Computed values

| Crystal | Case | Method | Remark | Polarization along the film normal for the mid-film structure at zero electric field, with respect to cubic fluorite [μC cm⁻²] | Electric displacement field at the center of the film [μC cm⁻²] | out-of-plane strain ε_33 at the film's midplane (reference: bulk at the same in-plane lattice) [%] |
|---|---|---|---|---|---|---|
| short-circuited CoSi₂/o-Hf₀.₅Zr₀.₅O₂/CoSi₂ heterostructure (polar Pca2_1 phase, Si-terminated electrodes, all layers (001)-oriented) | 8 cation planes thick, ordered alloy, fluorite-type CoSi2 strained to fit the film, abrupt single-domain model, polarization counted from cubic fluorite, with 1/2 O removed for each outermost cation at its top interface, polarized away from the top interface | r2SCAN+rVV10 | not checked against measurements; the electrode is strained by up to 5.1% | 52.8 | 52.3 | 0.0 |